[DFT-LDA] BiInCs2F6 (Fm-3m, no. 225): electron effective mass m* = 0.36 m0